Calculated properties

Compound, Space group, System, Method, Remark, Result
"cation-anion co-doped m-Hf0.5Zr0.5O2 (P21/c), Al on 3.12% of cation sites, H on 1.56% of anion sites", -, "zero stress, one Zr16Hf15AlO63H special quasirandom structure (SQS)", LDA, not checked against measurements, tr(ε∞)/3 5.10
4H-SiC, P63mc, "beryllium-oxygen pair (Be_{Si}–O_{i}), most stable geometry for each charge state", HSE06, not checked against measurements, "V_rel (q = -1, EF = VBM) 8.2 Å3; V_rel (q = -1, EF = CBM) 7.9 Å3; linear strain dependence of the formation energy under in-plane biaxial tension on (001), defect charge -1, Fermi level pinned at the valence band edge -177 meV/%; rate of change of the formation energy with uniaxial-stress tensile strain along [100], q = -1, Fermi energy at the valence band edge, lowest value over orientations -106 meV/%; max. dE_f/dε over orientations (uniaxial stress ∥ [100], tensile ε > 0, q = -1, EF = E_VBM) 2 meV/%"
amorphous InGaZnO4 of low density (5.53 g/cm³), -, "O atom (bonded to 1 In and 3 Zn; 3.12 Å from the defect) at interstitial H (charge +1; as a hydroxyl; nearest metals Zn at 2.4 Å, Ga at 2.7 Å, Zn at 2.8 Å, Ga at 2.8 Å and Zn at 2.9 Å)", r2SCAN, "not checked against measurements; a learned potential made the glass; without the cell's charged background, about 0.2 eV higher per unit of positive charge; with the core hole its sign may differ", initial-state contribution to the O 1s binding energy shift from the average over O atoms in the defect-free film 0.36 eV; initial-state O 1s core-level binding energy shift relative to the same atom in the defect-free structure 0.12 eV
cubic Mo3Al, Pm-3n, "rhenium diffusion by exchange with a vacancy, occupying the Mo lattice site, associated with a missing Mo atom", optB86b-vdW on r2SCAN geometries, the same calculation in r2SCAN missed its lab check; an upper bound, activation energy of diffusion at a fixed vacancy concentration 3.24 eV
MgO, -, "aluminum-boron pair (Al_{Mg}–B_{Mg}), charge +1, spin 1/2, about Cs symmetry, nucleus: O with 6 Mg at 2.09 to 2.12 Å, 2.99 Å from the atom with the most spin", r2SCAN on HSE06 geometries, -, eQV_zz/h at the ¹⁷O nucleus 0.46 MHz; net spin within the atom's Voronoi cell 0.002 electrons
"hydroxylated bixbyite Y2O3(111), with 3.1 bridging OH per nm²", -, "band of the Si-O stretch of O bonded to Si and two Y (one mode per cell) at the reacting site after the step O-H* + SiMe3(NMe2) → O-SiMe3* + HNMe2, 1.9 nm² cell", r2SCAN+rVV10, not checked against measurements; the product may have lower forms, IR band intensity per simulation cell (electric field along the surface normal) 160 km/mol
bare Rh(111), -, "Cl atom (bonded to Nb, and to 2 Rh of the surface; one of 2 alike) of intact adsorbed NbCl5, coverage 1.01 per nm²", RPBE ΔSCF on r2SCAN+rVV10 geometries, "not checked against measurements; at best metastable, as a reacted form is lower", "ΔEB(Cl 2p3/2) + Φ(adsorbate-free surface), relative to the average over 5 Cl bonded to Nb in gaseous NbCl5 -2.10 eV"
gaseous Ir(PF3)3, -, name: tris(trifluorophosphine)iridium, G0W0@ωB97X-D3(BJ)//ωB97X-D3(BJ), not checked against measurements, "EB of occupied level 7 (numbered from the HOMO, degenerate levels grouped) 11.2 eV; EB of occupied level 8 (numbered from the HOMO, degenerate levels grouped) 13.1 eV; EB of occupied level 9 (numbered from the HOMO, degenerate levels grouped) 14.2 eV; EB of occupied level 10 (numbered from the HOMO, degenerate levels grouped) 14.5 eV; EB of occupied level 11 (numbered from the HOMO, degenerate levels grouped) 15.2 eV; EB of occupied level 12 (numbered from the HOMO, degenerate levels grouped) 16.0 eV"
amorphous In-Ga-Zn oxide (In:Ga:Zn = 2:1:3), -, "O atom (neighbours Zn at 1.94 Å (which has 4 O), Zn at 1.94 Å (5 O), Zn at 2.10 Å (4 O), In at 2.19 Å (6 O)), defect-free, quenched sample 6, 1 eV broadening, energy scale calibrated to ZnO's measured peak", LAK with a full core hole on r2SCAN geometries, not checked against measurements; a learned potential made the glass, oxygen K-edge photoabsorption cross section at peak 1 of 2 0.75 Mb; cross section at the 2nd of 2 maxima in the O K-edge NEXAFS 1.08 Mb
"thermal ALD of Pt on Pt(111) from MeCpPtMe3, then NH3", -, "doses: 10 Pa for 2 s then 100 Pa for 10 s, with 5 s purges", a mean-field microkinetic model on r2SCAN+rVV10//rev-vdW-DF2 (worse than guessing on published processes), "this model missed its lab check; the model has no sink for the precursor's carbon, so any that stays limits growth; no growth of Pt, with solid C favoured; that may be false, as this functional puts deposition too far uphill", net Pt GPC at 100 °C 0.00 atoms/nm²; net Pt GPC at 200 °C 0.00 atoms/nm²; net Pt GPC at 300 °C 0.00 atoms/nm²; net Pt GPC at 400 °C 0.0070 atoms/nm²
amorphous Ga-Zn oxide (Ga:Zn = 2:1), -, "Ga atom (with a share of the trapped electrons; neighbours O at 1.90, 1.92 and 1.97 Å; nearest metal Ga at 2.52 Å; 4.04 Å from the defect) at interstitial H (charge -1; as a hydroxyl; nearest metals Zn at 2.3 Å, Ga at 2.5 Å, Ga at 3.1 Å, Zn at 3.4 Å and Ga at 3.4 Å)", LAK on r2SCAN geometries, "such values missed their lab check; a learned potential made the glass; metals trap two of the electrons; the sign means little, as η is near 1", ⁷¹Ga C_Q 32.2 MHz; EFG asymmetry parameter η 0.96
pristine Ir(111) slab, -, "band of the up-and-down vibration of H bonded to three Ir (one mode per cell) at the reacting site before the step F* + H* → HF (earlier: HF dissociates at a bond to H), slab model with a cell area of 1.0 nm²", rev-vdW-DF2, not checked against measurements, IR band intensity per simulation cell (electric field along the surface normal) 0.3 km/mol
Ga vacancy near the SiO2 interface on both polar faces of GaN, -, "3.9 Å deep in GaN from interface 2, the N-polar (000-1) face of GaN in contact with SiO2, 4-fold N coordinated", TASK, one site in one model; the same calculation in HSE06 missed its lab check, "spacing of the (q/q−1) and (q+1/q) charge transition levels, U_eff = ε(q/q−1) − ε(q+1/q), at q = -1 0.48 eV"
amorphous SiO2 with 4.1 Si-CH3 per nm², -, "C atom (in a molecule with no bond to the surface; bonded to H, 2 C and Hf; one of 8 alike) of intact adsorbed Hf(MeCp)2Me(OMe), coverage 0.69 per nm²", HSE06 ΔSCF on r2SCAN+rVV10 geometries, "not checked against measurements; one small patch, and a learned potential made the glass", "core-level C 1s binding-energy shift (relative to C bonded to H, 2 C and Hf in gaseous Hf(MeCp)2Me(OMe), a mean over 8 such atoms) -0.82 eV"
Ge(110)-Cl surface, -, "reaction SiH4(g) + Cl* → SiH3* + HCl(g) (exchange with a surface group; the two bonds swap partners) at a surface Ge atom, 1.36 nm² simulation cell", ωB97M-V//r2SCAN+rVV10, not checked against measurements; includes the strain of a crowded layer, adsorption energy of the reactant before it reacts (negative values mean binding) -0.20 eV; energy change on going from the separated reactants to the separated products 0.02 eV
an O vacancy holding one H in amorphous In-Sn-Zn oxide (In:Sn:Zn = 4:1:1), -, "Fermi level at the conduction band minimum, against ½O2 and ½H2", HISS, a learned potential made the glass; not checked against measurements, σ of the defect formation energy E^f over all sampled sites for q = +1 0.49 eV
pristine copper (111) substrate, -, "C atom (bonded to H and 2 C; one of 2 alike) of intact adsorbed ScCp3, adsorbed at a surface density of 1.14 × 10¹⁴ per cm²", PBEsol ΔSCF on r2SCAN+rVV10 geometries, "its lab check passed, but had no case like this; partly dissociated, with a bond stretched by over 18%", C 1s core-level binding energy relative to EF (calibrated against one experimental peak) 284.25 eV
Ti5Si3, P63/mcm, "N at a vacancy of Si near Si on Ti's site, replacing one 4d Ti atom", PBEsol, not checked against measurements; probably only metastable against splitting into two defects, "formation energy relative to that of interstitial N next to a vacancy of Ti, vacancy on the 4d Ti site -0.62 eV"
a single Ni adatom on Au(111), -, -, PBEsol, the same calculation in r2SCAN+rVV10 missed its lab check on metal adatoms, "E_ads (vs. isolated atom, negative = bound) -3.576 eV"
baddeleyite-type HfO2, -, "nitrogen-titanium pair (N_{O}–Ti_{Hf}), charge +3, on the O site with 3 Hf at 2.04 to 2.14 Å, atom: N with 2 O at 1.44 to 1.46 Å, 1 Ti at 1.99 Å and 2 Hf at 2.47 to 2.81 Å, part of the defect", r2SCAN ΔSCF, such values missed their lab check, "N 1s core-level binding energy shift relative to substitutional N on the O site in charge state -1 6.70 eV; N 1s BE shift due to initial-state effects, relative to the N-on-O defect at q = -1 6.28 eV; core-hole screening contribution to the N 1s binding-energy shift with respect to substitutional N_O with charge -1 0.42 eV"
cation-codoped polar orthorhombic Hf0.5Zr0.5O2 containing Mg (6.25% of cation sites) and Ta (12.5% of cation sites), -, "fully relaxed, one Hf13Zr13Ta4Mg2O64 special quasirandom structure (SQS), single-domain, x_1 along the long axis and x_3 along P, with P referenced to fluorite", PBEsol, not checked against measurements, stiffness matrix element C11 346 GPa; stiffness matrix element C22 371 GPa; stiffness matrix element C33 365 GPa; stiffness matrix element C23 121 GPa; stiffness matrix element C13 100 GPa; stiffness matrix element C12 135 GPa
"amorphous Si2N2O with 1.7 NH2, 3.4 OH and 3.4 NH per nm²", -, "etch step (*N)(*O)2SiF + HF(g) + HF(g) → (*N)(*O)SiF2 + *OH + HF(g) (HF breaking the Si-O back bond, with a second HF as the proton's relay), at the Si that starts bonded to F at 1.59, O at 1.62, O at 1.62 and N at 1.70 Å, whose 1.62 Å bond breaks, 1.18 nm² cell", r2SCAN+rVV10, "one patch of a glass that a learned potential made; one site of one small amorphous model; the surface is metastable, as it has a lower form; so low a frequency is only rough", lower-bound value of the transition structure's imaginary frequency 169 1/cm
rutile (TiO2), -, "titanium-site tungsten (W_{Ti}), charge 0, spin 1, about Cs symmetry, nucleus: Ti with 6 O at 1.93 to 2.00 Å, 3.56 Å from the atom with the most spin", HSE06, -, net spin within the atom's Voronoi cell 0.043 electrons; s-projected spin magnetization within the atom's PAW sphere 0.004 electrons; local p-channel spin population (PAW-sphere projection) 0.002 electrons; integrated d spin density inside the atomic PAW sphere 0.040 electrons
amorphous In-Zn mixed oxide with a molar In-to-Zn ratio of 1:1, -, "O atom (bonded to 3 In and 1 Zn at 2.00 to 2.31 Å), defect-free quenched configuration #6", LAK on r2SCAN geometries, "such values missed their lab check; a learned potential made the glass; the sign means little, as η is near 1", ¹⁷O quadrupolar coupling constant C_Q 2.78 MHz
HfZrO4, Pc, "lanthanum-tantalum pair (La_{Hf}–Ta_{Hf}), -2 charge state, polar o-phase, Hf and Zr ordered on alternate (001) planes", r2SCAN, such values missed their lab check; the ground state's spin is unsure, "initial-state O 1s core-level shift (CLS, binding-energy scale) from pristine bulk for one atom in the shell 4.0 Å from the defect center, higher in value of the shell's 2 site classes -0.27 eV; initial-state shift in O 1s core-electron binding energy (ΔCEBE) from its perfect-crystal value, for a single atom 4.1 Å from the defect center -0.51 eV"
a bilayer of GaSe-type In2SSe (S-In-In-Se from the bottom) on GaSe-type In2SSe (Se-In-In-S from the bottom) in AbbA CbbC stacking, -, "sites lettered from the bottom, anions in capitals", r2SCAN+rVV10, not checked against measurements, energy relative to AbbA BaaB stacking 5.71 meV per unit cell; vertical distance between the nearest atomic planes of adjacent layers 2.952 Å; interlayer shear mode (SM) frequency for rigid layers 15.1 1/cm; out-of-plane rigid-layer mode frequency 23.6 1/cm
zinc blende SiGe, -, "boron-antimony pair (B_{Ge}–Sb_{Si}), an ordered alloy, charge 0, atom: Ge with 3 Si at 2.39 to 2.40 Å and 1 Sb at 2.64 Å, 2.6 Å from the defect", r2SCAN ΔSCF, such values missed their lab check; one k-point can split like atoms by about 0.3 eV, binding-energy shift of the Ge 2p photoemission peak from its position in the defect-free material 0.22 eV; initial-state contribution to the Ge 2p core-level shift relative to the perfect crystal 0.26 eV; final-state contribution to the Ge 2p core-level shift relative to the perfect crystal -0.04 eV
carbon at the coincidence-lattice interface of iridium (111) with the oxygen-terminated (0001) face of α-quartz SiO2, -, "Γ = 1/0.83 atoms/nm², 13:4 interface supercell, twisted by 13.9°, SiO2 lattice strained -0.4% and -0.4%", PBEsol, "not checked against measurements; an idealized interface, with no sites tried inside the SiO2; the partner has distorted; may depend strongly on the coverage", "ΔE_seg for the lowest-energy segregation site, bulk Ir interstitial reference (negative = attractive) -2.46 eV"
tetragonal GeSi3, P-4m2, "silicon-site magnesium (Mg_{Si}), ordered alloy, 2g site coordinated by 2 Si and 2 Ge, mean distance 2.38 Å", r2SCAN with HSE06 band edges, a charge may not be stable; a further charge may be stable; this method missed its lab check, most positive stable charge 0.00 e; lowest thermodynamically stable charge state -2 e
monoclinic ZrO2, -, "carbon-titanium pair (C_{O}–Ti_{Zr}), charge -1, spin 1/2, on the O site with 4 Zr at a mean 2.21 Å, about C1 symmetry, nucleus: Zr with 6 O at 2.04 to 2.30 Å and 1 C at 2.35 Å, 2.35 Å from the atom with the most spin", DD-PBE0 on HSE06 geometries, hardly checked against measurements for such a metal; this charge is never the stable one; the isotropic part lacks core polarization, anisotropic component (A∥ − A_iso)/2 of the ⁹¹Zr hyperfine tensor -15.1 MHz
single nickel adatom on tantalum (110) subjected to 1.5% in-plane biaxial compression, -, -, r2SCAN+rVV10, -, adatom–Ta bond length (shortest) at the most stable site 2.42 Å; zad − z_top(clean) at the lowest-energy site 1.75 Å; net atomic charge from Bader analysis at the most stable site -0.65 e; unsigned Hirshfeld spin moment of the adatom in its ground-state adsorption site 0.00 μB
"bare NiSi(010), in the setting Pnma, whose b is the shortest axis", -, "Si atom (in C3H10NSi; bonded to N and 3 C) of reacted SiMe3(NHSiMe3) (split into C3H9Si (on Si) and C3H10NSi (on Si)), coverage 0.44 per nm²", r2SCAN+rVV10, "the thin slab distorts; the surface is metastable, as it has a lower form; other products may be lower", Si-N bond distance 1.75 Å; shortest Si–C bond length 1.86 Å; largest bond length d(Si–C) 1.87 Å; z coordinate relative to the highest non-hydrogen atom of the slab without adsorbate 3.2 Å